Computed values

In2GaAlSb4 in P1, neutral Sb vacancy (next to 1 Al, 2 Ga and 1 In), 32-atom cell, from the pure elements by DFT-r2SCAN -> formation energy 3.10 eV
PtSSe in P3m1, neutral Se vacancy (site 2 of 2), 24-atom cell, from the pure elements by SevenNet-0+D3(BJ) (machine-learned potential) -> formation energy 1.09 eV
Al5Ta3 in P4/mmm, neutral vacant aluminum site (Va(Al)) (next to 8 Al and 4 Ta), 32-atom cell, Ta-rich by DFT-r2SCAN -> formation energy 1.08 eV
ordered BiSbSe1.5Te1.5, neutral tellurium on the selenium site (Te(Se)) (next to 1 Bi and 2 Sb) in a sheet, 20-atom cell, from the pure elements by revTPSS (remark: doubtful: it includes the strain energy of another functional's geometry) -> formation energy 0.13 eV
rock salt BaS, neutral vacant sulfur site (Va(S)), 32-atom cell, S-rich by DFT-PBEsol -> formation energy 4.37 eV
InTe in I4/mcm, neutral vacant indium site (Va(In)) (4-fold site), 32-atom cell, In-rich by DFT-r2SCAN (remark: doubtful: it includes the strain energy of another functional's geometry) -> formation energy 1.57 eV
Ge3N8Zr3 in R3, neutral vacant nitrogen site (Va(N)) (next to 1 Ge and 2 Zr), 28-atom cell, from the pure elements by PET-OMat-S (machine-learned potential) -> formation energy 2.08 eV
Al3As7Ga4 in R3m, neutral vacant gallium site (Va(Ga)) (site 3 of 4), 56-atom cell, from the pure elements by SevenNet-l3i5 (machine-learned potential) -> formation energy 2.06 eV
CNTa2 in P3m1, neutral vacant tantalum site (Va(Ta)) (next to 3 C and 1 N), 36-atom cell, from the pure elements by DFT-r2SCAN -> formation energy 3.19 eV
Ir2PdCuB2 in Cc, no. 9, neutral copper-on-boron antisite (next to 1 Cu, 4 Ir and 2 Pd), 24-atom cell, chemical potentials of the pure elements by vdW-DF-cx (remark: doubtful: it includes the strain energy of another functional's geometry) -> formation energy 3.42 eV
ordered KTa0.5Nb0.5O3 in Fm-3m, neutral vacant potassium site (Va(K)), 40-atom cell, from the pure elements by SevenNet-0 (machine-learned potential) -> formation energy 3.22 eV
ordered Zr0.75Ti0.25O2 in I-42m, neutral native titanium interstitial (Ti(i)), 24-atom cell, from the pure elements by DFT (LDA) (remark: doubtful: it includes the strain energy of another functional's geometry) -> formation energy 0.32 eV